| Compound | Symmetry | Theory | Remark | ΔE_f [eV per atom] |
|---|---|---|---|---|
| orthorhombic Pd2Ni2Pt4Li | Imm2 | DFT-r2SCAN | - | -0.15 |
| W3ReS7Te | P3m1 | DFT (LDA) | doubtful: it includes the strain energy of another functional's geometry | -0.74 |
| Ag2InBi2 | P21/m | rMS-RPBEl | doubtful: it includes the strain energy of another functional's geometry | 0.06 |
| trigonal CsGeO6I | P312 | DFT (LDA) | - | -1.32 |
| Sc5IrIn4 | P4/mmm | PET-OMat-S (machine-learned potential) | - | -0.57 |
| trigonal GaB2NP2 | P3m1 | DFT-r2SCAN | - | -0.51 |
| tetragonal MnCs2Br4 | I4/mmm | DFT (LDA) | not the ground state; doubtful: it includes the strain energy of another functional's geometry | -1.52 |
| orthorhombic MgPbSe2 | Pmmn | vdW-DF3-opt2 | - | -0.80 |